Formula & Symmetry & Theory & Electron effective mass [electron masses] \\
\hline
BaIO6Sc & P312, no. 149 & r²SCAN & 0.72 \\